DFT results

Rb$_2$PdVS$_4$ [Fddd, orthorhombic] by r2SCAN+rVV10 => total magnetic moment per atom 0.00 Bohr magnetons per atom
ordered MnCo$_2$Ga$_{0.75}$Al$_{0.25}$ [R$\bar{3}$m, rhombohedral] by r2SCAN meta-GGA => total magnetic moment per atom 0.00 Bohr magnetons per atom
Zr3Cu2 [P4/mmm] by r2SCAN meta-GGA => total magnetic moment per atom 0.26 Bohr magnetons per atom
CuCrZrS4 [P2/m] by r2SCAN meta-GGA => total magnetic moment per atom 0.00 Bohr magnetons per atom